r2SCAN+rVV10//rev-vdW-DF2 gives Si2Cl6 adsorbed on Si-terminated CoSi2(111) precovered with 2.7 (EtCp) per nm² (1.49 nm² cell) (remark: the same calculation in rev-vdW-DF2 missed its lab check on clean surfaces; the clean surface's cell may differ in width) a ΔE_ads relative to the clean surface (positive = weaker adsorption) of 0.05 eV. r2SCAN+rVV10 predicts that the band of the bend of OH bonded to Si (the higher in wavenumber of 2 such; one mode per cell) at the reacting site before the step O-Ru(EtCp)* + N2H4 → O-Ru(NHNH2)* + EtCpH (earlier: Ru(EtCp)(dmpd) binds at O-H and loses dmpd as Hdmpd; dmpd = 2,4-dimethylpentadienyl) on α-cristobalite SiO2(101) surface with 4.9 single silanol groups per nm² (in-plane cell area of 1.6 nm²) (remark: such values missed their lab check in r2SCAN+rVV10) has a vibrational frequency in the harmonic approximation of 1049 1/cm. HSE06+D3(BJ)//r2SCAN+rVV10 predicts that a lone Sb ad-atom directly on InAs(110), with no layer in between (remark: not checked against measurements) has an adatom adsorption energy, E_ads = E(slab+atom) − E(slab) − E(atom) of -1.989 eV. transition-state theory on HSE06-D3(BJ)//r2SCAN+rVV10 predicts that the reaction GaCl3(g) → GaCl2* + Cl* (dissociative adsorption; GaCl2 goes to the P atom and Cl to the In atom) at two bonded surface atoms (bare In and bare P) on clean InP(111)A-2×2 (1.80 nm² cell) (remark: r2SCAN+rVV10 missed its lab check on barriers) has a log10[k(400 °C)/s⁻¹], starting from the adsorbed state of 11.7, a log10[k(550 °C)/s⁻¹], starting from the adsorbed state of 11.8 and a log10[k(700 °C)/s⁻¹], starting from the adsorbed state of 11.9. HISS gives a vacant Al site close to the coherent, pseudomorphic Al0.25Ga0.75N/GaN(0001) interface (4.2 Å into Al0.25Ga0.75N from interface 1, Ga-face (0001) GaN against Al0.25Ga0.75N, site bonded to 4 N) (remark: one site in one model; a broken-symmetry spin state; the same calculation in HSE06 missed its lab check) a U_eff (q = 0) of 0.23 eV. PBEsol ΔSCF on HSE06 geometries predicts that an In atom (bonded to 5 O at 2.06 to 2.44 Å and 1 F at 2.11 Å; bonded to the added F; 1.6 Å into the amorphous InGaZnO4 from the interface) at an O vacancy with added F (charge +1; 0.9 Å into the amorphous InGaZnO4 from the interface) in a stack of amorphous HfO2 film on amorphous InGaZnO4 (remark: atoms' shifts narrowly missed their lab check; one small model of the interface; includes a wider rearrangement of the stack) has an In 3d CLS vs. the same atom with the defect absent of 0.18 eV, a contribution of initial-state effects to the indium 3d XPS shift compared with the same atom without the defect of 0.10 eV and a ΔE_B^final(In 3d), screening term only, vs. the same atom without the defect of 0.08 eV. binary-encounter-Bethe (BEB) theory on Hartree-Fock orbitals with an ωB97M-V threshold gives gaseous PMe2(NiPr2) (name: (diisopropylamino)dimethylphosphine) (remark: this method missed its lab check) a peak total electron-impact ionisation cross-section of 27.5 Å². HSE06 ΔSCF on r2SCAN+rVV10 geometries gives a C atom (in C8H13Pt; bonded to 3 C, and to N of the surface) of reacted Pt(MeCp)Me3 (split into C8H13Pt (on Ga and N) and CH3 (on Ga)) on bare GaN (10-10) substrate (adsorbate coverage of 1.01 per nm²) (remark: its lab check passed, but had no case like this; other products may be lower) a C 1s core-level binding energy (CLBE, from the surface's pre-adsorption vacuum level, aligned to one measured peak) of 291.69 eV. DD-r2SCAN predicts that a manganese substitutional on germanium in rutile GeO2 (P42/mnm, no. 136) (total magnetic moment 3 μB for q = 0 and 4 μB for q = -1) (remark: such values missed their lab check) has a full width at half maximum of the emission band at 0 K for electron capture at charge 0 of 0.73 eV and a 0 K emission peak width (FWHM) for capture of a VBM hole by the -1 charge state of 0.66 eV. r2SCAN with HSE06 band edges predicts that arsenic in an interstitial position in monoclinic WO3 (P21/c, no. 14) (remark: a lower state may be missing; a charge may not be stable; a further charge may be stable) has a most positive stable charge state of 5 e. DFT-r2SCAN gives an In atom (bonded to 6 O at 2.12 to 2.39 Å) in non-crystalline In–Ga–Zn oxide with [In]:[Ga]:[Zn] = 1:1:2 (melt-quench model no. 8, without defects) (remark: such values missed their lab check, which had only other elements; a learned potential made the glass) a ¹¹⁵In quadrupole coupling C_Q (eQV_zz/h) of 175 MHz and a quadrupolar asymmetry parameter η_Q of 0.49. PBEsol ΔSCF on r2SCAN+rVV10 geometries predicts that a C atom (bonded to H and 2 C, and to Ir of the surface; one of 4 alike) of intact adsorbed aniline on (111) surface of iridium with 25% of its fcc hollows occupied by oxygen in a 2×2 superstructure (adsorbate coverage of 0.98 per nm²) (remark: not checked against measurements; a bond of the surface opens) has a core-level C 1s binding-energy shift (relative to C bonded to H and 2 C in gaseous aniline, a mean over 4 such atoms, after adding the adsorbate-free surface's work function) of 0.25 eV.